Calculated properties

[GGA-PBEsol] Sc2GaAlO6 [Cm], -1.5% uniaxial strain along [100] (remark: doubtful): hole effective mass (harmonic mean over directions) = 3.572 m_0